DFT results

Al1 Ga2 N6 Sc3 (Cm), neutral vacancy on the gallium sublattice (site 1 of 2), supercell size: 36 atoms, reference: pure elements | DFT (r2SCAN) | formation enthalpy 6.91 eV
Li1 Na1 O6 Ta2 (R3), neutral vacancy on the tantalum sublattice (site 1 of 2), supercell size: 40 atoms, reference: pure elements | DFT (PBE) (remark: doubtful) | formation enthalpy 17.93 eV
ordered WS₁.₅Se₀.₅ (Pmn2₁), neutral vacancy on the sulfur sublattice (site 2 of 3), supercell size: 24 atoms, reference: pure elements | PBE+D3(BJ) | formation enthalpy 3.59 eV
C2 Cu1 N2 S2 (P1̄), neutral vacancy on the sulfur sublattice, supercell size: 28 atoms, reference: pure elements | SevenNet-l3i5 (machine-learned potential) (remark: doubtful: it includes the strain energy of another functional's geometry) | formation enthalpy 1.01 eV
Al2 Cd1 O6 Sn1 (P3̄m1), neutral lithium at an interstitial site, supercell size: 30 atoms, reference: pure elements | DFT (PBEsol) (remark: doubtful: it includes the strain energy of another functional's geometry) | formation enthalpy -2.48 eV
TaNb2Al9 (Immm), neutral H interstitial, 36-atom cell, from the pure elements | vdW-DF-cx (remark: doubtful: it includes the strain energy of another functional's geometry) | formation enthalpy 0.50 eV
Ga4TeSe2S (P3m1), neutral Ga-on-Se antisite (site 1 of 2), 32-atom cell, from the pure elements | PBE+D3(BJ) | formation enthalpy 2.83 eV
Hf1 S2 Se2 Zr1 (P3̄m1), neutral sulfur-on-selenium antisite defect, supercell size: 24 atoms, reference: pure elements | r2SCAN+rVV10 (remark: doubtful: it includes the strain energy of another functional's geometry) | formation enthalpy -0.51 eV